Simulation summary

When CaLa5Mg6 in Cmmm is calculated with r2SCAN, the log moment slope with log volume is 5.63 and the hydrostatic bulk modulus is 32.0 GPa. We ran r2SCAN+U on FeLa2O5 in Pnma and found that its log moment slope with log volume is 0.20 and its hydrostatic bulk modulus is 113 GPa. We ran r2SCAN on InNbTi6 in Pm-3 and found that its log moment slope with log volume is 2.02 and its hydrostatic bulk modulus is 113 GPa. We ran r2SCAN on O4Sr2Ta in I4/mmm and found that its log moment slope with log volume is 0.93 and its hydrostatic bulk modulus is 145 GPa. We ran r2SCAN on GaPdV6 in Pm-3 and found that its log moment slope with log volume is 5.50 and its hydrostatic bulk modulus is 155 GPa. We ran r2SCAN on Al2Ti3V in Cmmm and found that its log moment slope with log volume is 4.06 and its hydrostatic bulk modulus is 122 GPa. We ran r2SCAN on TiTa5Nb4 in P4/mmm and found that its log moment slope with log volume is 4.54 and its hydrostatic bulk modulus is 175 GPa. When La5Mg4Sc in P4/mmm is calculated with r2SCAN, the log moment slope with log volume is 3.79 and the hydrostatic bulk modulus is 34.2 GPa. We ran r2SCAN on HfIrNiPt in Pmmm and found that its log moment slope with log volume is 1.46 and its hydrostatic bulk modulus is 243 GPa. We ran r2SCAN on Co3Si in P63/mmc and found that its log moment slope with log volume is 1.24 and its hydrostatic bulk modulus is 219 GPa. When TaCrPt6 in P4/mmm is calculated with r2SCAN, the log moment slope with log volume is 0.30 and the hydrostatic bulk modulus is 251 GPa. When La4PdAg in P4/mcc is calculated with r2SCAN, the log moment slope with log volume is 1.54 and the hydrostatic bulk modulus is 41.7 GPa. We ran r2SCAN on As2FeTi3 in P-4m2 and found that its log moment slope with log volume is 1.46 and its hydrostatic bulk modulus is 144 GPa. When Cu2GeLa5 in I4/mcm is calculated with r2SCAN, the log moment slope with log volume is 7.22 and the hydrostatic bulk modulus is 45.0 GPa. When FeGe3Sr in I4mm is calculated with r2SCAN, the log moment slope with log volume is 1.41 and the hydrostatic bulk modulus is 69.2 GPa. When Ni5GeTe2 in I4/mmm is calculated with r2SCAN+rVV10, the log moment slope with log volume is 5.01 and the hydrostatic bulk modulus is 48.7 GPa.